r²SCAN gives Na2RuVO6 (Fm-3m) a formation energy from the elements of -1.9 eV/atom.

PBE predicts that Sn2AsSe (P4/mmm) has a formation energy from the elements of -0.2 eV/atom.

r²SCAN gives Ag6SrO8 (Fm-3m) a formation energy from the elements of -0.5 eV/atom.

r²SCAN gives Mn3SiO8 (Cmmm) a formation energy from the elements of -2.2 eV/atom.